Computed values

formula; theory; remark; log10 of the forward rate constant in s⁻¹ at 200 °C; log10 of the forward rate constant in s⁻¹ at 300 °C; log10 of the forward rate constant in s⁻¹ at 400 °C
Mo(cyclo-C(CH2)CHCHCHCHCH)* → Mo* + cyclo-C(CH2)CHCHCHCHCH* on Mo(110); harmonic transition-state theory on rev-vdW-DF2; "this method missed its lab check on barriers; an adsorbate's ring lies on the surface, and has nearly left its metal"; 5.9; 7.1; 7.9